Calculated properties

- P63/mmc Hf(10-10) on Pmc21 AlGaN2(010) [wurtzite (10-10)]: r2SCAN+rVV10 shortest distance across 2.02 Å, interface dipole -0.494 eV
- tetragonal SnO2(101) with an orthorhombic RuB2(001) overlayer: r2SCAN+rVV10 shortest distance across 2.04 Å, interface dipole -2.00 eV
- cubic CaS(100) with a tetragonal MnIr(112) overlayer: r2SCAN+rVV10 shortest distance across 2.35 Å, interface dipole 1.44 eV
- cubic CaO(100) with an orthorhombic ScSi(001) overlayer, coincidence cell 2: r2SCAN+rVV10 shortest distance across 2.10 Å, interface dipole 2.05 eV